formula; space group; case; functional; strain-induced change in total energy [meV per atom]; average of the two in-plane principal stresses (tension taken as positive) [GPa]
Ru₄Rh₃Co; #6; (001) plane strained biaxially by -0.8%; MACE-MPA-0 (machine-learned potential); 3.615; -5.411